Simulation summary

Within HSE06, Au2Ca2AsSb (space group P3m1) (remark: doubtful: it includes the strain energy of another functional's geometry) is found to have an energy of formation of -0.89 eV/atom. Within PBEsol, the tantalum palladium nickel silicide Ta2PdNiSi4 (space group Pm) is found to have an energy of formation of -0.41 eV/atom. Within PET-OMat-S (machine-learned potential), Ge2Se5 (space group C2/m) is found to have an energy of formation of -0.07 eV/atom. Within rSCAN, CrRh2Sn intermetallic (space group I4/mmm) (remark: doubtful: it includes the strain energy of another functional's geometry) is found to have an energy of formation of -0.40 eV/atom. Sr4MgZn3Ge4 (space group C2/m) was studied in HSE06 (remark: doubtful: it includes the strain energy of another functional's geometry), where its energy of formation equals -0.55 eV/atom. Mo2RhPt intermetallic (space group Cmmm) was studied in MACE-MPA-0 (machine-learned potential), where its energy of formation equals -0.23 eV/atom. the barium cobalt silver nitride Ba2CoAgN2 (space group Pmmm) was studied in PBEsol, where its energy of formation equals -0.34 eV/atom. the lead bismuth oxide PbBi2O6 (space group P-31m) was studied in HSE06, where its energy of formation equals -0.85 eV/atom. Within PBE+U, the barium cobalt chromium oxide Ba2CoCrO5 (space group Ima2) is found to have an energy of formation of -2.36 eV/atom. Within PBEsol, the scandium aluminum selenide Sc2AlSe (space group R3m) is found to have an energy of formation of -0.90 eV/atom. Within HSE06, As2O2Te (space group I4/mmm) is found to have an energy of formation of -0.24 eV/atom. Within PBEsol, Co6BGa2 (space group P-62m) (FM state) is found to have an energy of formation of -0.15 eV/atom. Li2I3BrF2 (space group I4mm) was studied in r2SCAN, where its energy of formation equals -1.14 eV/atom. Co3Pt2Ni intermetallic (space group P3m1) was studied in optB86b-vdW (remark: doubtful: it includes the strain energy of another functional's geometry), where its energy of formation equals 0.03 eV/atom. Within PBEsol, the beryllium copper sulfide BeCu3S4 (space group P-43m) is found to have an energy of formation of -0.43 eV/atom. Within PET-OMat-S (machine-learned potential), Y2PdMn3Al4 intermetallic (space group P-4m2) (remark: doubtful: it relaxed to a cell whose proportions differ from the given one's by over 8%) is found to have an energy of formation of -0.28 eV/atom. Within PBEsol, Cs3H2F (space group Cmmm) is found to have an energy of formation of -1.02 eV/atom. CTl4Cl6O (space group R3m) was studied in r2SCAN+rVV10, where its energy of formation equals -0.82 eV/atom. Within AM05, the yttrium gallium nitride YGaN2 (space group P3m1) is found to have an energy of formation of -1.02 eV/atom. Within r2SCAN+D3(BJ), the niobium telluride NbTe3 (space group P2_1/m) is found to have an energy of formation of -0.38 eV/atom. Within SevenNet-l3i5 (machine-learned potential), the zirconium palladium nickel silicide ZrPdNi2Si4 (space group Pm) is found to have an energy of formation of -0.57 eV/atom. Within r2SCAN, the cesium mercury indium fluoride CsHgInF6 (space group P312) is found to have an energy of formation of -2.47 eV/atom. Within PBEsol, the barium tantalum oxide Ba3TaO6 (space group C2/m) is found to have an energy of formation of -2.78 eV/atom. Within r2SCAN, W3VC2N2 (space group P3m1) is found to have an energy of formation of -0.37 eV/atom.